DFT results

1. Al2SbP [P-4m2, No. 115]: r²SCAN+D4 (remark: doubtful: it includes the strain energy of another functional's geometry) excess enthalpy over a mechanical mixture of F-43m AlP and F-43m AlSb 76.77 meV/atom